Q: What does r2SCAN on HSE06 geometries give for a substitutional silicon impurity at the indium site complexed with a substitutional nitrogen impurity at the oxygen site (Si_In–N_O) in bixbyite indium oxide (charge +3, spin 1/2, on the In site with 6 O at a mean 2.19 Å, about C1 symmetry, nucleus: In with 6 O at 2.12 to 2.31 Å, 3.21 Å from the atom with the most spin)?
A: The quadrupole coupling eQVzz/h of ¹¹⁵In is 165 MHz and the net spin on the atom (in its Voronoi cell) is 0.009 electrons.

Q: What does DD-PBE0 on HSE06 geometries give for interstitial N in InGaZnO4 (P2/m) (Ga and Zn ordered in rows, charge +2, spin 1/2, about Cs symmetry, nucleus: In with 6 O at 2.11 to 2.23 Å, 4.46 Å from the atom with the most spin, mean of 2 alike) (remark: the sign means little, as η is near 1)?
A: The quadrupole coupling eQVzz/h of ¹¹⁵In is 181 MHz.